Calculated properties

orthorhombic LaSiAs3 in Pna2_1, (110)-oriented surface, top layer La, then LaAs; DFT (r2SCAN); outer atoms move out from slab middle (La): -0.42 Å
monoclinic SrRuO3 in C2/m, (31-2)-oriented surface, top layer SrRuO3, then SrRuO3; DFT (r2SCAN); outer atoms move out from slab middle (Sr): 0.10 Å; outer atoms move out from slab middle (Ru): -0.20 Å
triclinic Cs(C2HO4)(C2H2O4)·2H2O in P-1, (10-1)-oriented surface, top layer O, then 2 H; r2SCAN+rVV10; outer atoms move out from slab middle (O): -0.07 Å
SrAs2O6 in P-31m, (11-20) surface, ending in 2 O over O; DFT (r2SCAN); outer atoms move out from slab middle (O): 0.08 Å
hexagonal SmCuSi in P6_3/mmc, (10-10)-oriented surface, top layer half a plane of Sm, then CuSi; DFT (r2SCAN); outer atoms move out from slab middle (Sm): -0.09 Å
monoclinic AgVTeO5 in P2_1/c, (011)-oriented surface, top layer AgO, then Te and O; DFT (r2SCAN); outer atoms move out from slab middle (O): -0.03 Å; outer atoms move out from slab middle (Ag): -0.40 Å
orthorhombic Ca2BiO2(AsO4) in Cmc2_1, (130)-oriented surface, top layer CaO, then O; DFT (r2SCAN); outer atoms move out from slab middle (Ca): -0.34 Å; outer atoms move out from slab middle (O): -0.15 Å
Li2O2 in C2/m, (20-1) surface, ending in Li over O; DFT (r2SCAN); outer atoms move out from slab middle (Li): -0.22 Å
Sr2IrSi3 in Fmmm, (111) surface, ending in 2 Si over 2 Sr; DFT (r2SCAN); outer atoms move out from slab middle (Si): -0.17 Å
monoclinic Ba2Ca(BO3)2 in C2/m, (001)-oriented surface, top layer Ba, then 2 O; DFT (r2SCAN); outer atoms move out from slab middle (Ba): -0.14 Å
monoclinic BaSrTiSe4 in P2_1/m, (001)-oriented surface, top layer Ba, then Se; r2SCAN+rVV10; outer atoms move out from slab middle (Ba): -0.31 Å
monoclinic RbH2PO3 in P2_1/c, (100)-oriented surface, top layer H, then P, O, RbO and O; DFT (r2SCAN); outer atoms move out from slab middle (H): 0.39 Å
delafossite LuAgO2 in R-3m, (01-15) surface, ending in half a plane of Ag over O; DFT (r2SCAN); outer atoms move out from slab middle (Ag): -0.83 Å
monoclinic NbVO4 in C2/m, (110)-oriented surface, top layer O, then O and V; r2SCAN+U; outer atoms move out from slab middle (O): -0.03 Å
orthorhombic CaIrSn2 in Cmcm, (001)-oriented surface, top layer Sn, then CaIr; DFT (r2SCAN); outer atoms move out from slab middle (Sn): -0.11 Å
orthorhombic Ba2WO5 in Pnma, (100)-oriented surface, top layer BaO2 (out of BaWO2), then O, W (out of BaWO2) and BaO; DFT (r2SCAN); outer atoms move out from slab middle (O): -0.10 Å; outer atoms move out from slab middle (Ba): -0.14 Å